* WLuO4 (001) surface (space group P2/c), a half layer of O termination above a half layer of O and O: r2SCAN+U shift of the outer O atoms toward the vacuum, relative to the slab midplane -0.28 angstrom
* red ZnP2 (001) surface, Zn termination above P, from the bulk band edges: r²SCAN electron affinity 3.47 eV
* zinc-blende BAs, H_i diffusion, -1 charge state: HSE migration barrier in all three dimensions 1.09 eV
* 3R-MoSe2, iron-for-molybdenum substitution, under the most favorable growth conditions for the defect: r2SCAN+rVV10 with HSE06 band edges defect formation enthalpy with the Fermi energy at midgap 1.57 eV
* CuAu-I ordered In0.5Ga0.5As (space group P-4m2), magnesium-for-indium substitution: HSE E(0/1-) - E_VBM 0.02 eV, E_CBM - E(0/1-) 0.68 eV
* cubic FeF3 (111) surface (space group Pm-3m), a half layer of F termination above Fe, from the bulk band edges: r2SCAN+U electron affinity 6.95 eV
* ZnCu2GeSe2S2 (space group Pmn21), chromium-for-zinc substitution: HSE E(1+/0) - E_VBM 0.04 eV, E_CBM - E(1+/0) 1.41 eV, E(0/1-) - E_VBM 1.28 eV, E_CBM - E(0/1-) 0.17 eV
* SnPtSe (010) surface (space group Pca21), Se termination above Pt, from the bulk band edges: r²SCAN electron affinity 5.18 eV